{"compound": "Cu2ZnO3", "space_group": "Pmmn", "system": "(100) surface, 7.8 Å film", "method": "vdW-DF3-opt2", "calculated lowest direct bandgap [eV]": 0.294}
{"compound": "monoclinic SrOsO3(001)", "space_group": "C2/m", "system": "16.4 Å thick", "method": "DFT-HSE06", "calculated lowest direct bandgap [eV]": 0.580}
{"compound": "In2Se5", "space_group": "I4/m", "system": "(100) surface, 7.3 Å film", "method": "DFT-r2SCAN", "calculated lowest direct bandgap [eV]": 2.104}
{"compound": "Rb2HgO2", "space_group": "I4/mmm", "method": "DFT (LDA)", "calculated lowest direct bandgap [eV]": 2.013}